First-principles data

Task: estimate the HSE06 + spin-orbit coupling result for electrons in beta-ZrSi (Cmcm).
Answer: S at carrier concentration 1e+18 cm⁻³ and T = 300 K -11 uV/K, S at carrier concentration 1e+19 cm⁻³ and T = 300 K -11 uV/K, S at carrier concentration 1e+20 cm⁻³ and T = 300 K -11 uV/K and S at carrier concentration 1e+21 cm⁻³ and T = 300 K -9 uV/K

Task: estimate the HSE06 + spin-orbit coupling result for n-type carriers in KCu₂NbS₄ (Ama2, no. 40).
Answer: S at carrier concentration 1e+18 cm⁻³ and T = 300 K -687 uV/K, S at carrier concentration 1e+19 cm⁻³ and T = 300 K -489 uV/K, S at carrier concentration 1e+20 cm⁻³ and T = 300 K -294 uV/K and S at carrier concentration 1e+21 cm⁻³ and T = 300 K -117 uV/K

Q: What does r2SCAN + spin-orbit coupling give for n-type carriers in Cu₃TaSe₂S₂ (Cmm2, no. 35)?
A: The S at carrier concentration 1e+18 cm⁻³ and T = 300 K is -630 uV/K, the S at carrier concentration 1e+19 cm⁻³ and T = 300 K is -432 uV/K, the S at carrier concentration 1e+20 cm⁻³ and T = 300 K is -240 uV/K and the S at carrier concentration 1e+21 cm⁻³ and T = 300 K is -80 uV/K.

Q: What does HSE06 + spin-orbit coupling give for n-type carriers in pseudowollastonite-type strontium germanate?
A: The S at carrier concentration 1e+18 cm⁻³ and T = 300 K is -389 uV/K, the S at carrier concentration 1e+19 cm⁻³ and T = 300 K is -200 uV/K and the S at carrier concentration 1e+20 cm⁻³ and T = 300 K is -62 uV/K.

Task: estimate the r2SCAN + spin-orbit coupling result for n-type carriers in BaSrMgBi₂ (Cmc2₁, no. 36) (remark: The undoped crystal's own electrons and holes change the coefficient by 10 μV/K or more up to 10¹⁹ per cm³ at 600 K and up to 10¹⁹ at 900 K, and the second set's often at heavier doping and lower temperature too. Those values hang on the gap, and on giving electrons and holes the same relaxation time. r2SCAN usually makes a gap too narrow. HSE06 gives these bands a gap of 0.32 eV).
Answer: S at carrier concentration 1e+18 cm⁻³ and T = 300 K -375 uV/K, S at carrier concentration 1e+19 cm⁻³ and T = 300 K -188 uV/K and S at carrier concentration 1e+20 cm⁻³ and T = 300 K -57 uV/K

Task: estimate the HSE06 + spin-orbit coupling result for holes in MgCdSn2P4 (I-4).
Answer: S at carrier concentration 1e+18 cm⁻³ and T = 300 K 508 uV/K, S at carrier concentration 1e+19 cm⁻³ and T = 300 K 318 uV/K, S at carrier concentration 1e+20 cm⁻³ and T = 300 K 161 uV/K and S at carrier concentration 1e+21 cm⁻³ and T = 300 K 52 uV/K

Task: estimate the HSE06 + spin-orbit coupling result for n-type carriers in C₁₆H₁₆N₂O₁₀Zn (P1, no. 1).
Answer: S at carrier concentration 1e+18 cm⁻³ and T = 300 K -615 uV/K, S at carrier concentration 1e+19 cm⁻³ and T = 300 K -417 uV/K, S at carrier concentration 1e+20 cm⁻³ and T = 300 K -225 uV/K and S at carrier concentration 1e+21 cm⁻³ and T = 300 K -66 uV/K

Q: What does r2SCAN + spin-orbit coupling give for p-type transport in YbCdSn (P6̄2m, no. 189) (remark: The undoped crystal's own electrons and holes change the coefficient by 10 μV/K or more up to 10²¹ per cm³ at 300 K, up to 10²¹ at 600 K and up to 10²¹ at 900 K, and the second set's often at heavier doping and lower temperature too. Those values, of which some even have their sign reversed, hang on the overlap, and on giving electrons and holes the same relaxation time. r2SCAN can close a real gap)?
A: The S at carrier concentration 1e+18 cm⁻³ and T = 300 K is -144 uV/K, the S at carrier concentration 1e+19 cm⁻³ and T = 300 K is -143 uV/K, the S at carrier concentration 1e+20 cm⁻³ and T = 300 K is -142 uV/K and the S at carrier concentration 1e+21 cm⁻³ and T = 300 K is -67 uV/K.

Task: estimate the HSE06 + spin-orbit coupling result for holes in BaBiSe2F (P4/nmm).
Answer: S at carrier concentration 1e+18 cm⁻³ and T = 300 K 536 uV/K, S at carrier concentration 1e+19 cm⁻³ and T = 300 K 338 uV/K, S at carrier concentration 1e+20 cm⁻³ and T = 300 K 137 uV/K and S at carrier concentration 1e+21 cm⁻³ and T = 300 K 41 uV/K

Task: estimate the HSE06 + spin-orbit coupling result for p-type transport in cubic antiperovskite Ca₃SnO.
Answer: S at carrier concentration 1e+18 cm⁻³ and T = 300 K 272 uV/K, S at carrier concentration 1e+19 cm⁻³ and T = 300 K 112 uV/K and S at carrier concentration 1e+20 cm⁻³ and T = 300 K 43 uV/K

Task: estimate the HSE06 + spin-orbit coupling result for p-type transport in scheelite-type calcium molybdate.
Answer: S at carrier concentration 1e+18 cm⁻³ and T = 300 K 737 uV/K, S at carrier concentration 1e+19 cm⁻³ and T = 300 K 539 uV/K, S at carrier concentration 1e+20 cm⁻³ and T = 300 K 344 uV/K and S at carrier concentration 1e+21 cm⁻³ and T = 300 K 166 uV/K

Task: estimate the r2SCAN + spin-orbit coupling result for holes in Y4Te3Se2S2 (C2/m).
Answer: S at carrier concentration 1e+18 cm⁻³ and T = 300 K 666 uV/K, S at carrier concentration 1e+19 cm⁻³ and T = 300 K 468 uV/K, S at carrier concentration 1e+20 cm⁻³ and T = 300 K 274 uV/K and S at carrier concentration 1e+21 cm⁻³ and T = 300 K 97 uV/K

Q: What does HSE06 + spin-orbit coupling give for holes in alpha-MgCl2 (R-3m)?
A: The S at carrier concentration 1e+18 cm⁻³ and T = 300 K is 613 uV/K, the S at carrier concentration 1e+19 cm⁻³ and T = 300 K is 415 uV/K, the S at carrier concentration 1e+20 cm⁻³ and T = 300 K is 223 uV/K and the S at carrier concentration 1e+21 cm⁻³ and T = 300 K is 74 uV/K.

Q: What does r2SCAN + spin-orbit coupling give for electrons in GaAl3N4 (Pm)?
A: The S at carrier concentration 1e+18 cm⁻³ and T = 300 K is -334 uV/K, the S at carrier concentration 1e+19 cm⁻³ and T = 300 K is -152 uV/K and the S at carrier concentration 1e+20 cm⁻³ and T = 300 K is -42 uV/K.

Task: estimate the r2SCAN + spin-orbit coupling result for n-type carriers in Rb₅SiO₄(OH) (C2/m, no. 12).
Answer: S at carrier concentration 1e+18 cm⁻³ and T = 300 K -396 uV/K, S at carrier concentration 1e+19 cm⁻³ and T = 300 K -206 uV/K and S at carrier concentration 1e+20 cm⁻³ and T = 300 K -66 uV/K

Q: What does HSE06 + spin-orbit coupling give for holes in BaC2 (C2/c)?
A: The S at carrier concentration 1e+18 cm⁻³ and T = 300 K is 771 uV/K, the S at carrier concentration 1e+19 cm⁻³ and T = 300 K is 573 uV/K, the S at carrier concentration 1e+20 cm⁻³ and T = 300 K is 375 uV/K and the S at carrier concentration 1e+21 cm⁻³ and T = 300 K is 182 uV/K.

Q: What does HSE06 + spin-orbit coupling give for p-type transport in CrB-type vanadium monoboride?
A: The S at carrier concentration 1e+18 cm⁻³ and T = 300 K is -18 uV/K, the S at carrier concentration 1e+19 cm⁻³ and T = 300 K is -18 uV/K, the S at carrier concentration 1e+20 cm⁻³ and T = 300 K is -19 uV/K and the S at carrier concentration 1e+21 cm⁻³ and T = 300 K is -20 uV/K.

Task: estimate the HSE06 hybrid DFT result for electrons in DyCu4In (F-43m).
Answer: S at carrier concentration 1e+18 cm⁻³ and T = 300 K 14 uV/K, S at carrier concentration 1e+19 cm⁻³ and T = 300 K 10 uV/K and S at carrier concentration 1e+20 cm⁻³ and T = 300 K -28 uV/K

Task: estimate the HSE06 + spin-orbit coupling result for n-type carriers in zinc oxide (P3m1, no. 156).
Answer: S at carrier concentration 1e+18 cm⁻³ and T = 300 K -315 uV/K, S at carrier concentration 1e+19 cm⁻³ and T = 300 K -137 uV/K and S at carrier concentration 1e+20 cm⁻³ and T = 300 K -39 uV/K

Task: estimate the r2SCAN + spin-orbit coupling result for p-type transport in ReO3-type scandium fluoride.
Answer: S at carrier concentration 1e+18 cm⁻³ and T = 300 K 823 uV/K, S at carrier concentration 1e+19 cm⁻³ and T = 300 K 625 uV/K, S at carrier concentration 1e+20 cm⁻³ and T = 300 K 427 uV/K and S at carrier concentration 1e+21 cm⁻³ and T = 300 K 232 uV/K

Q: What does HSE06 + spin-orbit coupling give for p-type transport in RbTl(SO₄)₂ (R32, no. 155)?
A: The S at carrier concentration 1e+18 cm⁻³ and T = 300 K is 687 uV/K, the S at carrier concentration 1e+19 cm⁻³ and T = 300 K is 489 uV/K, the S at carrier concentration 1e+20 cm⁻³ and T = 300 K is 296 uV/K and the S at carrier concentration 1e+21 cm⁻³ and T = 300 K is 126 uV/K.

Task: estimate the r2SCAN + spin-orbit coupling result for n-type carriers in double perovskite La₂MgPtO₆.
Answer: S at carrier concentration 1e+18 cm⁻³ and T = 300 K -667 uV/K, S at carrier concentration 1e+19 cm⁻³ and T = 300 K -469 uV/K, S at carrier concentration 1e+20 cm⁻³ and T = 300 K -275 uV/K and S at carrier concentration 1e+21 cm⁻³ and T = 300 K -107 uV/K

Q: What does HSE06 + spin-orbit coupling give for holes in Sr3Ag2Sc2O5S2 (I4/mmm)?
A: The S at carrier concentration 1e+18 cm⁻³ and T = 300 K is 616 uV/K, the S at carrier concentration 1e+19 cm⁻³ and T = 300 K is 418 uV/K, the S at carrier concentration 1e+20 cm⁻³ and T = 300 K is 221 uV/K and the S at carrier concentration 1e+21 cm⁻³ and T = 300 K is 49 uV/K.

Task: estimate the r2SCAN + spin-orbit coupling result for p-type transport in ABW-type CsAlSiO₄.
Answer: S at carrier concentration 1e+18 cm⁻³ and T = 300 K 737 uV/K, S at carrier concentration 1e+19 cm⁻³ and T = 300 K 539 uV/K, S at carrier concentration 1e+20 cm⁻³ and T = 300 K 344 uV/K and S at carrier concentration 1e+21 cm⁻³ and T = 300 K 163 uV/K

Q: What does HSE06 + spin-orbit coupling give for holes in Y3In3TiS8 (R-3m)?
A: The S at carrier concentration 1e+18 cm⁻³ and T = 300 K is 343 uV/K, the S at carrier concentration 1e+19 cm⁻³ and T = 300 K is 161 uV/K and the S at carrier concentration 1e+20 cm⁻³ and T = 300 K is 48 uV/K.

Q: What does HSE06 + spin-orbit coupling give for electrons in anti-Ruddlesden-Popper Sr4P2O (I4/mmm)?
A: The S at carrier concentration 1e+18 cm⁻³ and T = 300 K is -360 uV/K, the S at carrier concentration 1e+19 cm⁻³ and T = 300 K is -175 uV/K and the S at carrier concentration 1e+20 cm⁻³ and T = 300 K is -50 uV/K.

Task: estimate the HSE06 + spin-orbit coupling result for p-type transport in magnesium orthosilicate (P3̄m1, no. 164).
Answer: S at carrier concentration 1e+18 cm⁻³ and T = 300 K 664 uV/K, S at carrier concentration 1e+19 cm⁻³ and T = 300 K 466 uV/K, S at carrier concentration 1e+20 cm⁻³ and T = 300 K 272 uV/K and S at carrier concentration 1e+21 cm⁻³ and T = 300 K 106 uV/K

Q: What does HSE06 + spin-orbit coupling give for n-type carriers in 1T-zirconium disulfide?
A: The S at carrier concentration 1e+18 cm⁻³ and T = 300 K is -598 uV/K, the S at carrier concentration 1e+19 cm⁻³ and T = 300 K is -401 uV/K, the S at carrier concentration 1e+20 cm⁻³ and T = 300 K is -213 uV/K and the S at carrier concentration 1e+21 cm⁻³ and T = 300 K is -82 uV/K.

Task: estimate the r2SCAN + spin-orbit coupling result for n-type carriers in silver thioarsenate (P4̄3n, no. 218) (remark: The undoped crystal's own electrons and holes change the coefficient by 10 μV/K or more up to 10¹⁸ per cm³ at 900 K, and the second set's often at heavier doping and lower temperature too. Those values hang on the gap, and on giving electrons and holes the same relaxation time. r2SCAN usually makes a gap too narrow. HSE06 gives these bands a gap of 1.38 eV).
Answer: S at carrier concentration 1e+18 cm⁻³ and T = 300 K -305 uV/K, S at carrier concentration 1e+19 cm⁻³ and T = 300 K -130 uV/K and S at carrier concentration 1e+20 cm⁻³ and T = 300 K -36 uV/K

Task: estimate the r2SCAN + spin-orbit coupling result for n-type carriers in rubidium metaphosphate (P2₁/c, no. 14).
Answer: S at carrier concentration 1e+18 cm⁻³ and T = 300 K -400 uV/K, S at carrier concentration 1e+19 cm⁻³ and T = 300 K -210 uV/K and S at carrier concentration 1e+20 cm⁻³ and T = 300 K -67 uV/K

Task: estimate the r2SCAN + spin-orbit coupling result for p-type transport in AgIn₃P₂Se₂ (P4̄m2, no. 115) (remark: The undoped crystal's own electrons and holes change the coefficient by 10 μV/K or more up to 10¹⁸ per cm³ at 600 K and up to 10¹⁹ at 900 K, and the second set's often at heavier doping and lower temperature too. Those values, of which some even have their sign reversed, hang on the gap, and on giving electrons and holes the same relaxation time. r2SCAN usually makes a gap too narrow. HSE06 gives these bands a gap of 0.92 eV).
Answer: S at carrier concentration 1e+18 cm⁻³ and T = 300 K 545 uV/K, S at carrier concentration 1e+19 cm⁻³ and T = 300 K 352 uV/K, S at carrier concentration 1e+20 cm⁻³ and T = 300 K 183 uV/K and S at carrier concentration 1e+21 cm⁻³ and T = 300 K 77 uV/K

Task: estimate the HSE06 + spin-orbit coupling result for n-type carriers in SrBiF₅ (C2/c, no. 15).
Answer: S at carrier concentration 1e+18 cm⁻³ and T = 300 K -699 uV/K, S at carrier concentration 1e+19 cm⁻³ and T = 300 K -500 uV/K, S at carrier concentration 1e+20 cm⁻³ and T = 300 K -302 uV/K and S at carrier concentration 1e+21 cm⁻³ and T = 300 K -110 uV/K